Compound, Space group, Method, Result
Ca2MnI6, #148, r2SCAN+U+rVV10, ΔE to next VB (same spin) 0.00 eV
LiMnPaS4, #74, r²SCAN, ΔE to next VB (same spin) 0.00 eV
CmOAt, #129, r2SCAN+rVV10, ΔE to next VB (same spin) 0.21 eV
PbBiCu4FeS6, Pmc21, r²SCAN, ΔE to next VB (same spin) 0.01 eV
Tl3Nd3NpS8, R-3m, r2SCAN+rVV10, ΔE to next VB (same spin) 0.12 eV
Li2HgNiF6, #14, r2SCAN+U, ΔE to next VB (same spin) 0.00 eV
MgMn2O4, I41/a, r2SCAN+U, ΔE to next VB (same spin) 0.06 eV
Rb2SrRu2O7, #139, r²SCAN, ΔE to next VB (same spin) 0.00 eV
Na2Ni2ZrS4, #2, r²SCAN, ΔE to next VB (same spin) 0.22 eV
Cs2IrCl4F2, #12, r2SCAN+rVV10, ΔE to next VB (same spin) 0.20 eV
TlCa2MnCl8, P2/m, r2SCAN+U+rVV10, ΔE to next VB (same spin) 1.00 eV
Ba2CuWO6, C2/m, r²SCAN, ΔE to next VB (same spin) 0.42 eV
Sr2CrO3Br, #129, r2SCAN+U+rVV10, ΔE to next VB (same spin) 0.00 eV
CmSeBr, #14, r2SCAN+rVV10, ΔE to next VB (same spin) 0.04 eV
Ca2FeAl2Si4BO16, #2, r2SCAN+U, ΔE to next VB (same spin) 0.09 eV; absolute VBM↑–VBM↓ separation 0.00 eV
Tl2VBr5Cl, #107, r2SCAN+U+rVV10, ΔE to next VB (same spin) 0.00 eV